Within r2SCAN+rVV10, RbSiF5 (P2_1/c, No. 14) is found to have a density of 3.63 g/cm³, an energy above competing phases of -6 meV/atom and a cohesive energy of 4.89 eV/atom.

RbGa3O5 (Pna2_1, No. 33) was studied in DFT (r2SCAN), where its density equals 4.67 g/cm³, its energy above competing phases equals 39 meV/atom and its cohesive energy equals 4.63 eV/atom.

SrLa2Al2TiO9 (P63/mmc) was studied in DFT (r2SCAN), where its density equals 5.92 g/cm³ and its cohesive energy equals 6.65 eV/atom.

Within r2SCAN+rVV10, La3Cu3As4 (I-43d, No. 220) is found to have a density of 7.28 g/cm³, an energy above competing phases of 95 meV/atom and a cohesive energy of 4.77 eV/atom.

Within DFT (r2SCAN), CaNiSn (Pnma) is found to have a density of 5.79 g/cm³, an energy above competing phases of 4 meV/atom, a cohesive energy of 3.83 eV/atom and a states at Fermi level of 0.54 per eV per atom.

Within LAK, BaCaMgP2 (Cmc21) is found to have a density of 3.27 g/cm³ and an energy above competing phases of -10 meV/atom.

V9O23 (Pmmn, No. 59) was studied in r2SCAN+U, where its density equals 2.81 g/cm³ and its energy above competing phases equals 82 meV/atom.

Within DFT (r2SCAN), Hf7B10N2 (P-6m2) is found to have a density of 11.81 g/cm³, an energy above competing phases of 5 meV/atom, a cohesive energy of 7.35 eV/atom and a states at Fermi level of 0.12 per eV per atom.